formula, case, theory, remark, result
near-interface O vacancy with incorporated N in the Al2O3/Si(001) stack, "depth 0.2 Å into a-Al2O3 above interface 1, the upper Si(001) face", HSE06, one site in one model; not checked against measurements, "ΔE_pass (molecular N2 reference, EF at Si midgap, negative if exothermic) -1.38 eV; NH3 passivation energy E_pass with 3/2 H2 evolved (EF = Ev + Eg/2 of Si, exothermic if negative) -0.27 eV"
defect complex of an oxygen vacancy and an added nitrogen atom near the a-HfO2/a-InGa3Zn2O8 heterointerface, "within non-crystalline InGa3Zn2O8, 0.7 Å from interface no. 1", HISS, one site in one model; a nearby site is lower; a lower state of another sort isn't counted; a lower structure may be missing; includes a wider rearrangement of the stack; an unsure charge correction; not checked against measurements, "reaction energy for defect passivation using N2 molecules as source or sink of atoms, Fermi level at the middle of the amorphous InGa3Zn2O8 band gap (exothermic negative) -1.28 eV; defect passivation energy using NH3 precursor, 3/2 H2 released, mid-gap Fermi level of amorphous InGa3Zn2O8 (negative = energy released) -0.05 eV"